DFT results

[LDA (VWN)] tetragonal Al3AgSc4 (space group I4/mmm): mean density of states in a window of roughly ±0.2 eV centred on E_F = 0.709 states/eV per atom
[HISS] Cu4Si (space group I4/m), +2.25% uniaxial strain along [001], other dimensions held: mean density of states in a window of roughly ±0.2 eV centred on E_F = 0.174 states/eV per atom, strain-induced change in total energy = 3.498 meV/atom, applied uniaxial stress (σ > 0 for tension) = 4.059 GPa
[GGA-PBEsol] rhombohedral CoRbF6 (space group R-3m): mean density of states in a window of roughly ±0.2 eV centred on E_F = 0.888 states/eV per atom, spin polarisation of the electronic states near the Fermi level = -100 %, G_H = 6.10 GPa, Young's modulus (Voigt–Reuss–Hill average) = 16.19 GPa, elastic stiffness coefficient c11 = 27.06 GPa, elastic stiffness coefficient c12 = 12.20 GPa
[HSE06 hybrid DFT] L12 Rh3Nb, +1.5% equibiaxial strain in (110): mean density of states in a window of roughly ±0.2 eV centred on E_F = 0.371 states/eV per atom, mean carrier speed at the Fermi energy = 6.748 10⁵ m/s, strain-induced change in total energy = 11.76 meV/atom, mean in-plane stress (negative in compression) = 8.532 GPa